Computed values

r2SCAN run on CsCuF5 [C2/m] finished: calculated min. direct gap = 1.10 eV